crystal & functional & remark & result \\
\hline
Ti(0001) on SiO2(101) (α-cristobalite structure) & r2SCAN+rVV10 & - & interface spacing 1.23 Å \\
trigonal Ti2O(01-11)/orthorhombic AlInN2(100) [wurtzite (11-20)] interface & r2SCAN+rVV10 & this method failed a lab check: work of separation & work of interfacial separation 3.02 J/m² \\